Ge₂MgYZn (space group #156) by MACE-MPA-0 (machine-learned potential) => E_f -0.44 eV/atom
niobium diboride (space group #194) by WC => N(E) within ~0.4 eV of EF 0.131 states/eV per atom
Mg3ZrTi2Pd6 (space group Immm) by HISS (remark: doubtful: it includes the strain energy of another functional's geometry) => mixing energy relative to MgZrPd₂ and MgTiPd₂ in the Fm3̄m structure 3.673 meV/atom
cadmium selenide (space group #160), -1% uniaxial strain along [1-100] by HSE06 => mean transverse normal strain 0.347 %